Computed values

Compound	Space group	Case	Functional	Remark	Result
Sr2Ru2Ge2N (100)	C2/m, #12	N-terminated, with Sr beneath	DFT-r2SCAN	-	work function Φ 2.55 eV
VCrMnAl	F-43m	(111) surface, ending in V over Mn	DFT-r2SCAN	-	work function Φ 3.45 eV
TiFeIrIn (111)	F-43m, #216	terminated by a half layer of Fe, with In beneath	DFT-r2SCAN	-	work function Φ 4.06 eV
Ba3Ga4Si2 (100)	C2/m, #12	terminated by a half layer of Ba, with Ga and Si beneath	DFT-r2SCAN	-	work function Φ 2.46 eV
LaNiIn	P-62m	neutral La vacancy, La-rich	DFT-r2SCAN	-	defect formation enthalpy ΔH_f 3.30 eV
HfAs8O18	C2/c, #15	S_O defect, site 8f at 0.2 0.44 0.56, in the growth that favours it most	r2SCAN with HSE06 band edges	further charges may be stable	energy of defect formation with the Fermi level at the gap centre 3.38 eV
Ca2Ga2O5	Ima2, #46	calcium diffusion via vacancies, ion charge: 2, path: the easiest that leads in all three directions	r2SCAN on a learned potential's paths	-	energy barrier for 3D migration 1.84 eV
alpha-ZnP2	P43212	Si on P's site, site 8b at 0.18 0.7 0.44	r2SCAN with HSE06 band edges	further charges may be stable	unpaired electron number in the q = 0 state 1; unpaired electron number in the q = -1 state 0.00